We ran PBEsol+SOC on MgCaGe (P63mc) (remark: doubtful: it includes the strain energy of another functional's geometry) and found that its energy of formation is -0.54 eV per atom. When HfZrAuZn (P4mm) is calculated with DFT-PBEsol, the bulk modulus is 132 GPa. When ordered In0.5Ga0.5N (P-4m2) (under 15 GPa pressure) is calculated with PET-OMat-S (machine-learned potential), the volume is 12.6 Å³ per atom. When hafnium germanate (I41/amd) is calculated with HLE16, the mean electron mass is 0.65 electron masses.